First-principles data

PET-OMat-S (machine-learned potential) predicts that CoIrMoRh in Pmmm, orthorhombic (remark: without LO-TO splitting) has an ω_max(Γ) of 198 cm^-1. LDA+SOC predicts that TiMoN2 in P4/mmm has a density of states within about 0.2 eV of the Fermi energy of 0.570 states/eV per atom. PET-OMAD-S (machine-learned potential) gives In3N2Sb in P31m (-1% uniaxial strain along [0001]) an atomic volume of 21 Å³/atom. r2SCAN meta-GGA gives Ag6O6Se in R-3, rhombohedral (biaxial ε∥ = +1%, (11-20) plane) a theoretical bandgap energy of 0.2 eV. r2SCAN meta-GGA gives Au2MgS2Se2Si in C2, monoclinic a me* of 0.56 m₀. r2SCAN meta-GGA gives La6P2SbAs3 in Cm an atomic volume of 30 Å³/atom. GAM gives BiCa2CdP in Cmc2_1, orthorhombic (-1.5% [100] uniaxial strain) a strain energy Es of 1.358 meV/atom and a uniaxial tensile stress (negative in compression) of -0.896 GPa. HSEsol predicts that monoclinic Pt3Si (biaxial ε∥ = +0.75%, (001) plane) has a density of states within about 0.2 eV of the Fermi energy of 0.142 states/eV per atom.